At the r2SCAN level, monoclinic Ca2Pd2Al2SiGe (Pm) (superlattice period 1 + 1) shows an E_f of -0.6 eV/atom.

At the r2SCAN level, NbPd (P4/nmm) shows a mass density of 10.00 g cm⁻³, an average nearest-neighbor distance ⟨d_NN⟩ of 2.704 Å, a length of lattice vector a of 3.311 Å, a c-axis length of 6.038 Å and an average distance from Nb to its 14 nearest neighbors of 2.985 Å.